First-principles data

With DFT (r2SCAN), we obtain for KDA (AsH$_{2}$KO$_{4}$) [No. 122] a computed minimum direct band gap of 5.16 eV.
With hybrid DFT (HSE06), we obtain for monoclinic AsBa$_{3}$ClO [No. 11] a computed minimum direct band gap of 2.13 eV and a computed SOC-corrected band gap of 2.13 eV.
With hybrid DFT (HSE06), we obtain for Na2BaTi2Si4O14 [Ima2] a computed minimum direct band gap of 5.35 eV and a computed SOC-corrected band gap of 5.33 eV.
Calculations on hexagonal K$_{3}$O$_{7}$Si$_{2}$Sm [No. 193] with hybrid DFT (HSE06) (remark: 4f levels left out) yield a computed minimum direct band gap of 5.20 eV.
With hybrid DFT (HSE06), we obtain for half-Heusler AuLuSn a computed minimum direct band gap of 1.34 eV and a computed SOC-corrected band gap of 0.00 eV.
With hybrid DFT (HSE06), we obtain for monoclinic Bi$_{2}$O$_{6}$VZn [No. 8] a computed minimum direct band gap of 2.70 eV and a computed SOC-corrected band gap of 2.27 eV.
Calculations on monoclinic Ga₂TeSeS [Cc] with r²SCAN+rVV10 yield a computed minimum direct band gap of 1.45 eV and a computed SOC-corrected band gap of 1.38 eV.
With hybrid DFT (HSE06), we obtain for monoclinic AsFNi [No. 4] a computed minimum direct band gap of 1.06 eV.
Calculations on monoclinic NbO$_{4}$Rh [No. 13] with hybrid DFT (HSE06) yield a computed minimum direct band gap of 2.16 eV and a computed SOC-corrected band gap of 1.96 eV.
With hybrid DFT (HSE06), we obtain for Na3Bi2NpTe6 [C2/m] a computed minimum direct band gap of 2.32 eV.
Calculations on triclinic C$_{22}$H$_{18}$N$_{4}$O$_{2}$ [No. 2] with hybrid DFT (HSE06) yield a computed minimum direct band gap of 2.46 eV and a computed SOC-corrected band gap of 2.43 eV.
With r²SCAN+U, we obtain for CaMnF4 [I4/mcm] a computed minimum direct band gap of 4.61 eV.
With hybrid DFT (HSE06), we obtain for orthorhombic CuKS$_{4}$Sc$_{2}$ [No. 63] a computed minimum direct band gap of 1.88 eV and a computed SOC-corrected band gap of 1.65 eV.
With hybrid DFT (HSE06), we obtain for trigonal AcO$_{6}$PdTe [No. 163] a computed minimum direct band gap of 2.12 eV.
With hybrid DFT (HSE06), we obtain for trigonal BaBiIn [No. 156] a computed minimum direct band gap of 0.69 eV, a computed SOC-corrected band gap of 0.28 eV and a computed minimum direct band gap with spin-orbit coupling of 0.30 eV.
Calculations on K2Pu2SnS6 [C2/m] with hybrid DFT (HSE06) yield a computed minimum direct band gap of 1.44 eV.
Calculations on Sr2PbCdCl8 [P2/m] with hybrid DFT (HSE06) yield a computed minimum direct band gap of 5.06 eV, a computed SOC-corrected band gap of 4.32 eV and a computed minimum direct band gap with spin-orbit coupling of 4.51 eV.
Calculations on monoclinic Na$_{2}$O$_{4}$RhY [No. 10] with hybrid DFT (HSE06) yield a computed minimum direct band gap of 2.90 eV and a computed SOC-corrected band gap of 2.90 eV.
Calculations on tetragonal Cs$_{3}$O$_{4}$Pt [No. 139] with hybrid DFT (HSE06) yield a computed minimum direct band gap of 2.08 eV.
With hybrid DFT (HSE06), we obtain for trigonal AgBr$_{8}$CsFe$_{2}$ [No. 147] a computed minimum direct band gap of 2.48 eV.
Calculations on rhombohedral Cl$_{8}$HgNa$_{3}$Tl$_{3}$ [No. 166] with hybrid DFT (HSE06) yield a computed minimum direct band gap of 3.71 eV, a computed SOC-corrected band gap of 3.56 eV and a computed minimum direct band gap with spin-orbit coupling of 3.70 eV.
Calculations on WHCl6 [P-1] with r²SCAN+U+rVV10 yield a computed minimum direct band gap of 1.40 eV and a computed SOC-corrected band gap of 1.23 eV.
With hybrid DFT (HSE06), we obtain for rhombohedral B$_{2}$Cs$_{2}$O$_{6}$Pa [No. 166] a computed minimum direct band gap of 2.96 eV.
With hybrid DFT (HSE06), we obtain for monoclinic Al$_{2}$Ba$_{2}$CuF$_{14}$Mn [No. 15] a computed minimum direct band gap of 4.28 eV.